Simulation summary

Calculations on the band of the rock of CH3 bonded to Si (mixed with the antisymmetric Si-C stretch of CH3 bonded to Si; the 3rd highest in wavenumber of 3 such; one mode per cell) at the reacting site after the step SiMe2(NMe2)2 → SiMe2(NMe2)* + NMe2* on bare m-HfO₂(1̄11) (lateral cell size 1.3 nm²) with r2SCAN+rVV10 (remark: such values missed their lab check in r2SCAN+rVV10; the product may have lower forms) yield an ω_harm of 684 cm^-1 and a harmonic wavenumber after deuteration (H → D) of 546 cm^-1.